compound & space group & system & functional & remark & electron effective mass m* [m_0] \\
\hline
trigonal WMoS2Se2 & P3m1, trigonal & +1.5% biaxial strain in the (0001) plane, other dimensions held & vdW-DF-C09 & doubtful & 0.74 \\
monoclinic BaMgF2I2 & Cm, monoclinic & - & GLLB-SC & - & 0.83 \\